Calculations on MnGeO₄ (Pmmm) with r2SCAN meta-GGA yield a volume of 9 Å³ per atom. Calculations on Ir₂Al₂Ba₃O₁₂ (Pn-3m) with r2SCAN meta-GGA yield a bulk modulus of 171 GPa. Calculations on Mn3WO6 (R3) with r2SCAN+U yield a gain of a spin spiral over the lowest collinear order of 0.5 meV per magnetic atom. With r2SCAN meta-GGA, we obtain for D023 TlPd₃ a volume of 17 Å³ per atom. With r2SCAN meta-GGA, we obtain for Zr2TiN (Immm) a shear modulus of 78 GPa and a Young's modulus of 199 GPa. Calculations on Be₂La₂GeSi (P6₃mc) with PBEsol, Reuss's bound at 300 K yield a Reuss bulk modulus at 300 K by PBEsol of 78.9 GPa. With r2SCAN meta-GGA, we obtain for KAu (potassium auride) (Fm-3m) a density of 5.32 g/cm³ and a cohesive energy of 2.38 eV/atom. With r2SCAN meta-GGA, we obtain for a (101)-oriented ZnPd₂Ni surface (P4/mmm) a work function of 4.3 eV. With r2SCAN meta-GGA, we obtain for YCuZrS4 (Imma) a net magnetic moment of 0.0 μB per atom. Calculations on In₂CaO₂ (P-3m1) (without spin polarization) with r2SCAN meta-GGA yield a formation energy of -1.8 eV per atom. With the learned potential PET-OMATPES, at its own relaxed structure and not DFT's, we obtain for V₃N₄ (P6₃/mmc) a volume in a learned potential, at its own relaxed structure of 11.37 Å³ per atom, a formation energy in a learned potential, at its own relaxed structures of -0.827 eV per atom and an energy above rivals in a learned potential, at its own relaxed structures of 309 meV per atom. Calculations on Th₄La₂O₁₁ (Cm) with r2SCAN meta-GGA yield a formation energy of -4.0 eV per atom. Calculations on FeCoCsO₄ (Cm) with HSE06 hybrid DFT yield a volume of 20 Å³ per atom. Calculations on TiHf₂O₅ (P2₁/c) with r2SCAN+U yield a net magnetic moment of 0.0 μB per atom. Calculations on VCa₅P₄ (P3m1) with r2SCAN meta-GGA yield a volume of 27 Å³ per atom. Calculations on AuGeNbO₅ (P2₁/c) with r2SCAN meta-GGA yield a volume of 13 Å³ per atom. Measurements on CuFeO2 (delafossite, R-3m) find a density of 5.52 g/cm³ (calculated from cell of artificial material, X-ray density). Calculations on CuFeO2 (I-4m2) with r2SCAN+U yield a density of 4.43 g/cm³. With r2SCAN meta-GGA, we obtain for Bi2Mn4O9 (C2/c) a density of 7.11 g/cm³, an energy above competing phases of 59 meV/atom and a cohesive energy of 4.66 eV/atom. With r2SCAN meta-GGA, we obtain for PtFe₂ (I4₁/amd) a density of 12.69 g/cm³, an energy above competing phases of 34 meV/atom, a cohesive energy of 5.22 eV/atom and a states at Fermi level of 0.64 per eV per atom. Calculations on Mn2ZnAl (P4/mmm) with r2SCAN meta-GGA yield a net magnetic moment of 0.0 μB per atom. With r2SCAN meta-GGA, we obtain for Ca₄SrSi₂ (Pmc2₁) a formation energy of -0.4 eV per atom. With r2SCAN meta-GGA, we obtain for Co₅Cu₄Se₈ (P4/mmm) (remark: the magnetic order is undecided) a largest atomic moment of 1.94 μB, a magnetisation of 0.08 T and a size of the spin polarisation at Fermi level of 7 %. With r2SCAN meta-GGA, we obtain for the (201) surface of MgFe4P2 (Pnnm) a work function of 4.2 eV. With r2SCAN+rVV10, we obtain for ScAuMgSiS₄ (P2₁/c) a volume of 20 Å³ per atom. With r2SCAN meta-GGA, we obtain for Mn₃CuLa₄P₃O₄Te (P4/nmm) a density of 5.90 g/cm³, an energy above competing phases of 27 meV/atom and a cohesive energy of 5.51 eV/atom. Calculations on Bi2PN (Cmc21) with r2SCAN+rVV10 yield a density of 7.60 g/cm³, an energy above competing phases of 264 meV/atom, a cohesive energy of 3.28 eV/atom and a states at Fermi level of 0.10 per eV per atom. With r2SCAN meta-GGA, we obtain for PtNi₄Co₃ (P-6m2) a formation energy of 0.0 eV per atom. With r2SCAN meta-GGA, we obtain for the (110) surface of MnFe (Imma) a work function of 4.0 eV. With r2SCAN+rVV10, we obtain for PdMgTe (P-43m) a net magnetic moment of 0.0 μB per atom. Calculations on Re₂Y₂O₇ (Fd-3m) with r2SCAN meta-GGA yield a volume of 12 Å³ per atom. Calculations on Bi₂AgSbO₆ (P2₁) with r2SCAN+rVV10 yield a formation energy of -1.3 eV per atom. With r2SCAN meta-GGA, we obtain for a (100)-oriented Be₃SiB₂ surface (Pnma) a surface energy of 1.7 J/m².